Compound; Space group; Case; Method; Remark; Result
RuSi; Pm-3m; one S atom captured by the Si monovacancy, S with 8 Ru and 5 Si neighbors; r2SCAN+rVV10 on rescaled r2SCAN geometries; "not checked against measurements; the small cell strains the interstitial, raising its energy"; "interstitial S–vacancy binding energy without zero-point correction (positive = attractive) 4.54 eV; S–vacancy binding energy (relative to interstitial S, positive for attraction, with r2SCAN ZPE correction) 4.57 eV"
Al3Sc; Pm-3m; one S atom captured by the Sc monovacancy, S with 4 Al and 1 Sc neighbors; r2SCAN meta-GGA; not checked against measurements; "interstitial S–vacancy binding energy without zero-point correction (positive = attractive) 1.79 eV; ZPE-corrected binding energy of interstitial sulfur to the vacancy (positive for attraction) 1.78 eV"
TiAl; P4/mmm; one S atom captured by the Al monovacancy, S with 8 Ti and 4 Al neighbors; r2SCAN meta-GGA; "not checked against measurements; run without spin, though r2SCAN would give the crystal moments"; "interstitial S–vacancy binding energy without zero-point correction (positive = attractive) 3.22 eV; ZPE-corrected binding energy of interstitial sulfur to the vacancy (positive for attraction) 3.27 eV"
TiSi2; Fddd; one S atom captured by the Ti monovacancy, S coordination: 4 Ti + 6 Si, one Si atom shifted from Si site to Ti site; r2SCAN meta-GGA; not checked against measurements; "interstitial S–vacancy binding energy without zero-point correction (positive = attractive) 2.21 eV; ZPE-corrected binding energy of interstitial sulfur to the vacancy (positive for attraction) 2.21 eV"
NiSi; Pnma; one S atom captured by the Ni monovacancy, S with 4 Si and 1 Ni neighbors; r2SCAN+rVV10 on rescaled r2SCAN geometries; not checked against measurements; "interstitial S–vacancy binding energy without zero-point correction (positive = attractive) 2.11 eV; S–vacancy binding energy (relative to interstitial S, positive for attraction, with r2SCAN ZPE correction) 2.11 eV"
CoAl; Pm-3m; one S atom captured by the Al monovacancy, S with 8 Co and 6 Al neighbors; PBEsol on rescaled r2SCAN geometries; "not checked against measurements; run without spin, though r2SCAN would give the crystal moments; the small cell strains the interstitial, raising its energy"; "interstitial S–vacancy binding energy without zero-point correction (positive = attractive) 5.90 eV; S–vacancy binding energy (relative to interstitial S, positive for attraction, with r2SCAN ZPE correction) 5.95 eV"
IrAl; Pm-3m; one S atom captured by the Al monovacancy, S with 6 Ir and 2 Al neighbors; r2SCAN meta-GGA; "not checked against measurements; the real crystal is probably full of vacancies, unlike this ideal one; the small cell strains the interstitial, raising its energy"; "interstitial S–vacancy binding energy without zero-point correction (positive = attractive) 3.30 eV; ZPE-corrected binding energy of interstitial sulfur to the vacancy (positive for attraction) 3.33 eV"
Cu; Fm-3m; S bound to a monovacancy, S adjacent to 12 Cu; r2SCAN+rVV10 on rescaled r2SCAN geometries; not checked against measurements; "interstitial S–vacancy binding energy without zero-point correction (positive = attractive) 3.43 eV; S–vacancy binding energy (relative to interstitial S, positive for attraction, with r2SCAN ZPE correction) 3.47 eV"